First-principles data

transition-state theory on optB88-vdW//r2SCAN+rVV10 gives the reaction F* + HfCl4 → Cl* + HfFCl3 on a-HfO2 with 6.7 F/nm² (1.19 nm² surface unit cell, gas-phase pressure of 10 Pa) (remark: r2SCAN+rVV10 missed its lab check on sticking probabilities; includes a rearrangement of the surface; one patch of a glass that a learned potential made; the saddle may be that of another motion; the slab has a lower form) an Arrhenius activation energy at 250 °C, relative to the adsorbed state of 0.61 eV, a lg(k/s⁻¹) for the reaction starting from the adsorbed state, 250 °C of 6.9 and a log10 of forward reaction events per site per second at 250 °C, disregarding the reverse reaction of 4.1.